AlIn$_3$Br$_{12}$ (C2), ε$_{biax}$ = +2.4% in the (100) plane, all other strains zero by rev-vdW-DF2 -> energy difference ΔE with respect to the unstrained lattice 5.013 meV atom⁻¹, mean biaxial stress (tension positive) 1.151 GPa
Ta$_3$Ag (Cmmm), at 8 gigapascals by HSE12s -> mean atomic volume 17.1 A^3/atom
molybdenum dioxide (Pa$\bar{3}$), in the unit cell of RuO$_2$ by r2SCAN meta-GGA -> D(E) averaged from about 0.4 eV below to about 0.4 eV above E$_F$ 0.224 states/eV per atom, spin polarisation near the Fermi level 78.49 %, VRH shear modulus G 132.1 GPa, Hill Young's modulus E$_H$ 358.2 GPa, c$_{11}$ 557.1 GPa, c$_{12}$ 344.5 GPa
Zn$_3$Se$_2$Te (P3m1) by OFR2 -> harmonic mean of the directional hole effective masses 0.252 mₑ
Ir$_9$Pt (P$\bar{6}$m2) by MACE-MPA-0 (machine-learned potential) (remark: without LO-TO splitting) -> maximum zone-center phonon frequency (no LO-TO splitting) 175 cm-1
In2CrTeO8 (Cmmm) by r2SCAN meta-GGA -> highest spin magnetic moment among all atomic sites 2.142 μB
Li2ZnGeS4 (I-42m) by SevenNet-l3i5 (machine-learned potential) -> compression modulus 44 GPa
In$_4$Ga$_3$N$_6$Sb (R3m) by HSE06 hybrid DFT -> computed electronic band gap 0.00 eV
MoPtAgAl (F$\bar{4}$3m) by DFT-LDA -> total magnetic moment per atom 0.15 μB per atom
IrCuAl$_2$ (Cmme), uniaxial strain ∥ [010]: -2.4% by DFT-LDA -> D(E) averaged from about 0.2 eV below to about 0.2 eV above E$_F$ 0.089 states/eV per atom
Y$_4$GaAlN$_6$ (C2/m) by HSE06 hybrid DFT -> mean atomic volume 12.8 A^3/atom
CaCu$_3$O$_4$ (Cmmm) by PBEsol+DMFT -> largest persistent d-electron local moment in the paramagnet 0.472 μB, maximum short-time (τ = 0) d-shell moment 0.912 μB, m*/m$_{band}$ 3.612